Calculated properties

Compound  Space group  Theory  Result
RbGaPaBr₆  P3̄1c  r²SCAN+rVV10  electron density-of-states effective mass 23 m_0; conduction-band effective DOS at 300 K 2.8e+21 cm⁻³; splitting between the lowest CB and the next like-spin CB 0.00 eV; separation between the spin-up and spin-down conduction band minima 0.40 eV; hole DOS effective mass 22 m_0; valence-band effective DOS at 300 K 2.6e+21 cm⁻³
C₁₃H₁₆N₄OS  P1̄  r²SCAN+rVV10  electron density-of-states effective mass 7.6 m_0; conduction-band effective DOS at 300 K 5.3e+20 cm⁻³; CB1–CB2 separation 0.12 eV; hole effective mass 39 m_0; hole DOS effective mass 15 m_0; valence-band effective DOS at 300 K 1.5e+21 cm⁻³
Y₂Te₃  P2₁/m  r²SCAN+rVV10  electron density-of-states effective mass 2.1 m_0; conduction-band effective DOS at 300 K 7.6e+19 cm⁻³; CB1–CB2 separation 0.00 eV; hole effective mass 0.62 m_0; hole DOS effective mass 0.86 m_0; valence-band effective DOS at 300 K 2e+19 cm⁻³
ZnInGaTeSe₃  P1  r²SCAN+rVV10  electron density-of-states effective mass 0.17 m_0; conduction-band effective DOS at 300 K 1.7e+18 cm⁻³; CB1–CB2 separation 1.13 eV; hole effective mass 0.57 m_0; hole DOS effective mass 1.0 m_0; valence-band effective DOS at 300 K 2.7e+19 cm⁻³
SrCaSi  P4/nmm  r2SCAN  electron density-of-states effective mass 0.58 m_0; conduction-band effective DOS at 300 K 1.1e+19 cm⁻³; CB1–CB2 separation 1.07 eV; hole effective mass 1.7 m_0; hole DOS effective mass 4.6 m_0; valence-band effective DOS at 300 K 2.4e+20 cm⁻³
LaGdCu₂O₂Se₂  P4mm  r2SCAN  electron density-of-states effective mass 0.35 m_0; conduction-band effective DOS at 300 K 5.2e+18 cm⁻³; splitting between the lowest CB and the next like-spin CB 0.12 eV; hole effective mass 0.87 m_0; hole DOS effective mass 2.1 m_0; valence-band effective DOS at 300 K 7.6e+19 cm⁻³
LaYMo2O8  I-4  r²SCAN+U  electron density-of-states effective mass 5.5 m_0; conduction-band effective DOS at 300 K 3.3e+20 cm⁻³; splitting between the lowest CB and the next like-spin CB 0.11 eV; hole effective mass 4.7 m_0; hole DOS effective mass 4.7 m_0; valence-band effective DOS at 300 K 2.5e+20 cm⁻³
Mn₂Si(P₂O₇)₂  C2/c  r²SCAN+U  electron density-of-states effective mass 0.51 m_0; conduction-band effective DOS at 300 K 9.1e+18 cm⁻³; splitting between the lowest CB and the next like-spin CB 0.60 eV; hole effective mass 17 m_0; hole DOS effective mass 11 m_0; valence-band effective DOS at 300 K 9e+20 cm⁻³
C₅H₆N₆S₄  P1̄  r²SCAN+rVV10  electron density-of-states effective mass 4.8 m_0; conduction-band effective DOS at 300 K 2.6e+20 cm⁻³; CB1–CB2 separation 0.08 eV; hole effective mass 7.0 m_0; hole DOS effective mass 5.9 m_0; valence-band effective DOS at 300 K 3.6e+20 cm⁻³
YAgMo2O8  C2/m  r2SCAN  electron density-of-states effective mass 2.8 m_0; conduction-band effective DOS at 300 K 1.1e+20 cm⁻³; CB1–CB2 separation 0.12 eV; hole effective mass 2.6 m_0; hole DOS effective mass 5.8 m_0; valence-band effective DOS at 300 K 3.5e+20 cm⁻³
monoclinic EuPO₄  -  r2SCAN  electron density-of-states effective mass 14 m_0; conduction-band effective DOS at 300 K 1.4e+21 cm⁻³; splitting between the lowest CB and the next like-spin CB 0.00 eV; separation between the spin-up and spin-down conduction band minima 3.98 eV; hole effective mass 6.3 m_0; hole DOS effective mass 5.7 m_0
C₂₂H₂₄N₂NiO₈  P1̄  r²SCAN+rVV10  electron density-of-states effective mass 2.8 m_0; conduction-band effective DOS at 300 K 1.2e+20 cm⁻³; splitting between the lowest CB and the next like-spin CB 0.13 eV; separation between the spin-up and spin-down conduction band minima 0.02 eV; hole effective mass 36 m_0; hole DOS effective mass 9.2 m_0
LaAg₂PuO₂Te₂  P4mm  r2SCAN  electron density-of-states effective mass 10 m_0; conduction-band effective DOS at 300 K 8.2e+20 cm⁻³; splitting between the lowest CB and the next like-spin CB 0.00 eV; hole effective mass 17 m_0; hole DOS effective mass 7.1 m_0; valence-band effective DOS at 300 K 4.8e+20 cm⁻³
LaPoCl  P4/nmm  r²SCAN+rVV10  electron density-of-states effective mass 0.50 m_0; conduction-band effective DOS at 300 K 8.8e+18 cm⁻³; CB1–CB2 separation 0.81 eV; hole effective mass 0.48 m_0; hole DOS effective mass 0.98 m_0; valence-band effective DOS at 300 K 2.4e+19 cm⁻³
Ca₂CoScO₆  P2₁/c  r²SCAN+U  electron density-of-states effective mass 2.1 m_0; conduction-band effective DOS at 300 K 7.4e+19 cm⁻³; splitting between the lowest CB and the next like-spin CB 0.02 eV; hole effective mass 8.5 m_0; hole DOS effective mass 14 m_0; valence-band effective DOS at 300 K 1.3e+21 cm⁻³
YSb₃Te₆  P2₁/m  r²SCAN+rVV10  electron density-of-states effective mass 1.0 m_0; conduction-band effective DOS at 300 K 2.6e+19 cm⁻³; CB1–CB2 separation 0.01 eV; hole effective mass 0.61 m_0; hole DOS effective mass 0.78 m_0; valence-band effective DOS at 300 K 1.7e+19 cm⁻³
BaCaAl4O8  Imm2  r2SCAN  electron density-of-states effective mass 0.42 m_0; conduction-band effective DOS at 300 K 6.9e+18 cm⁻³; CB1–CB2 separation 1.76 eV; hole effective mass 5.7 m_0; hole DOS effective mass 12 m_0; valence-band effective DOS at 300 K 1.1e+21 cm⁻³
Mg(XeF₂)₂(AsF₆)₂  Pbam  r²SCAN+rVV10  electron density-of-states effective mass 5.9 m_0; conduction-band effective DOS at 300 K 3.6e+20 cm⁻³; CB1–CB2 separation 0.00 eV; hole effective mass 6.6 m_0; hole DOS effective mass 12 m_0; valence-band effective DOS at 300 K 9.8e+20 cm⁻³
SrP₇  P2₁/c  r2SCAN  electron density-of-states effective mass 1.4 m_0; conduction-band effective DOS at 300 K 4.2e+19 cm⁻³; CB1–CB2 separation 0.00 eV; hole effective mass 1.4 m_0; hole DOS effective mass 2.2 m_0; valence-band effective DOS at 300 K 8.4e+19 cm⁻³
H₃O₂  C2/c  r²SCAN+rVV10  electron density-of-states effective mass 5.7 m_0; conduction-band effective DOS at 300 K 3.4e+20 cm⁻³; CB1–CB2 separation 0.00 eV; hole effective mass 8.6 m_0; hole DOS effective mass 15 m_0; valence-band effective DOS at 300 K 1.4e+21 cm⁻³
AgTeO₄  P2₁/c  r2SCAN  electron density-of-states effective mass 0.98 m_0; conduction-band effective DOS at 300 K 2.4e+19 cm⁻³; splitting between the lowest CB and the next like-spin CB 0.31 eV; hole effective mass 3.2 m_0; hole DOS effective mass 6.6 m_0; valence-band effective DOS at 300 K 4.2e+20 cm⁻³
InGaCr₂O₆  R3  r²SCAN+U  electron density-of-states effective mass 2.9 m_0; conduction-band effective DOS at 300 K 1.2e+20 cm⁻³; splitting between the lowest CB and the next like-spin CB 0.32 eV; separation between the spin-up and spin-down conduction band minima 0.22 eV; hole effective mass 4.2 m_0; hole DOS effective mass 6.5 m_0
B₂S₃  Cc  r2SCAN  electron density-of-states effective mass 1.6 m_0; conduction-band effective DOS at 300 K 5e+19 cm⁻³; CB1–CB2 separation 0.16 eV; hole effective mass 1.1 m_0; hole DOS effective mass 2.1 m_0; valence-band effective DOS at 300 K 7.8e+19 cm⁻³
BaSrCd2O2S2  P3m1  r2SCAN  electron density-of-states effective mass 0.28 m_0; conduction-band effective DOS at 300 K 3.7e+18 cm⁻³; CB1–CB2 separation 0.64 eV; hole effective mass 1.8 m_0; hole DOS effective mass 2.7 m_0; valence-band effective DOS at 300 K 1.1e+20 cm⁻³